Simulation summary

* CuZn2Al [Pmmn]: r²SCAN+rVV10 (remark: doubtful: it relaxed to a cell whose proportions differ from the given one's by over 8%) energy of formation -0.07 eV per atom
* monoclinic Rb2TaF2Br4 [C2/m]: DFT (r2SCAN) energy of formation -2.19 eV per atom
* monoclinic Hf2Zr2TaNb3Sn4 [C2]: r²SCAN+D3(BJ)-ATM energy of formation -0.41 eV per atom
* monoclinic Cs2Cd2OSe2 [C2/m]: SevenNet-0+D3(BJ) (machine-learned potential) energy of formation -1.02 eV per atom
* orthorhombic TiNb5Rh4Cu4Al2 [Fmm2]: DFT (PBEsol) energy of formation -0.26 eV per atom
* monoclinic Ti2Sn3S6Se4 [C2/m]: r²SCAN+D3(BJ) energy of formation -0.84 eV per atom
* cubic MnIrCoGe [F-43m]: DFT (PBEsol) energy of formation -0.21 eV per atom
* monoclinic Ag8In2Sn [C2/m]: DFT (LDA) (remark: doubtful: it includes the strain energy of another functional's geometry) energy of formation -0.01 eV per atom
* monoclinic TaMoReSe6 [Cm]: r²SCAN+D3(BJ) energy of formation -0.73 eV per atom
* hexagonal Zr4GeC2As [P-6m2]: DFT (r2SCAN) energy of formation -1.05 eV per atom
* rhombohedral ordered PbSe0.5Te0.5 [R3m]: DFT (PBEsol) energy of formation -0.38 eV per atom
* monoclinic ordered AgTe0.5S1.5 [Cc]: PET-MAD-S 1.6 (machine-learned potential) energy of formation -0.12 eV per atom
* monoclinic Zr2SnPt3Se6Te6 [Cm]: r²SCAN+D3(BJ) energy of formation -0.63 eV per atom
* hexagonal SrPdTe [P-6m2]: hybrid DFT (HSE06) (remark: doubtful: it includes the strain energy of another functional's geometry) energy of formation -1.40 eV per atom
* As2S5 [Fdd2]: DFT (r2SCAN) energy of formation -0.10 eV per atom [observed: As2S5 (phase not stated): formation enthalpy -146 kJ/mol (298 K)]
* monoclinic MgBeSi2As2P2 [C2]: SCAN energy of formation -0.36 eV per atom
* cubic Cs2MnI6 [Fm-3m]: MS0 energy of formation -1.13 eV per atom
* trigonal Sr3HfAl2O9 [P-3m1]: hybrid DFT (HSE06) energy of formation -2.81 eV per atom
* orthorhombic RhCu5 [Cmmm]: DFT (r2SCAN) energy of formation 0.01 eV per atom
* tetragonal Rh4Ni [I4/m]: DFT (PBEsol) energy of formation 0.02 eV per atom
* W4SeS2Te5 [Cm]: r²SCAN+rVV10 energy of formation -0.34 eV per atom
* Sc4Ag2InAl [R-3m]: DFT (PBEsol) energy of formation -0.40 eV per atom
* hexagonal ZrNi3Ge2 [P63/mmc]: MACE-MPA-0 (machine-learned potential) energy of formation -0.54 eV per atom
* monoclinic Be2ZnHgS4 [Pm]: PBEsol+D3 energy of formation -0.83 eV per atom